DFT results

Q: What does hybrid DFT (HSE06) give for InAl2N3 [P3m1] (+2.25% biaxial strain in the (10-10) plane)?
A: The calculated band-gap energy is 1.87 eV.

Q: What does r²SCAN+D3(BJ) give for Sc$_3$GaC [P6$_3$/mmc]?
A: The density of electronic states g(E) within roughly 0.2 eV on either side of the Fermi level is 0.274 states/eV per atom.

Q: What does HSE06+D3(BJ) give for BiSbAlS4Br [Cm] (-2.4% biaxial strain in the (001) plane, other dimensions held) (remark: without LO-TO splitting)?
A: The highest phonon wavenumber at q = 0 (without LO–TO splitting) is 372 cm⁻¹.

Task: estimate the optPBE-vdW result for Pb$_2$AlNbO$_6$ [I4/m].
Answer: ΔE$_f$ -2.40 eV per atom

Q: What does r²SCANh give for α-BeO?
A: The calculated band-gap energy is 9.56 eV.
Experiment gives it a band gap of 10.6 eV.

Q: What does DFT (r2SCAN) give for B20 NiSi [P213]?
A: The density of electronic states g(E) within roughly 0.2 eV on either side of the Fermi level is 0.311 states/eV per atom.

Task: estimate the DFT (r2SCAN) result for AgAuAl$_2$O$_4$ [P$\bar{6}$m2].
Answer: cell parameter a 2.890 angstrom, c lattice constant 12.24 angstrom, mass per unit volume 7.931 g cm⁻³, ⟨d$_{NN}$⟩ 1.967 angstrom, shortest Ag nearest-neighbour distance 2.109 angstrom and distance from Ag to its farthest first-shell neighbor 2.109 angstrom

Q: What does hybrid DFT (HSE06) give for AgBC4N4 [P-43m]?
A: The calculated band-gap energy is 6.07 eV.

Task: estimate the hybrid DFT (HSE06) result for TaSiCSn [R3m].
Answer: calculated band-gap energy 0.00 eV

Task: estimate the DFT (PBEsol) result for NaScTe$_2$ [R$\bar{3}$m] (remark: without LO-TO splitting).
Answer: highest phonon wavenumber at q = 0 (without LO–TO splitting) 243 cm⁻¹

Q: What does rev-vdW-DF2 give for 2H-WSe2 [P63/mmc] (+2.25% biaxial strain in the (0001) plane)?
A: The calculated band-gap energy is 0.90 eV.
Experimentally, unstrained WSe2 (P63/mmc) has a band gap of 1.2 eV (indirect).

Q: What does DFT (r2SCAN) give for GaAl$_2$BP$_4$ [R3m] (-1.2% biaxial strain in the (0001) plane)?
A: The strain energy per atom is 3.519 meV per atom and the mean biaxial stress (tension positive) is -2.615 GPa.

Task: estimate the DFT (LDA) result for LaYCo [Immm].
Answer: mean atomic volume 24.1 Å³/atom

Q: What does DFT (r2SCAN) give for ZnZrO$_3$ [R$\bar{3}$]?
A: The minimum optical phonon frequency ω$_{min}$ at the Γ point (imaginary modes negative) is 124.5 cm⁻¹, the average ε$_∞$ is 4.521, the direction-averaged n(0) is 2.126 and the optical birefringence (extraordinary minus ordinary) is -0.145.

Q: What does mBJ give for tetragonal perovskite PbTiO$_3$?
A: The calculated band-gap energy is 2.46 eV.

Task: estimate the r²SCAN-L result for MgCu$_2$GeTeSe$_3$ [Cm].
Answer: mean atomic volume 24.1 Å³/atom